Simulation summary

Formula	System	Theory	Remark	Lowest-formation-energy charge state across the whole amorphous InGaZnO<sub>4</sub> band gap [e]
O vacancy plus added H and F near the interface between amorphous SiO<sub>2</sub> and the amorphous InGaZnO<sub>4</sub> beneath it	3.3 angstroms inside the InGaZnO<sub>4</sub> (amorphous) from interface 1	HSE06 hybrid DFT	one site in one model; shallow levels aren't counted	2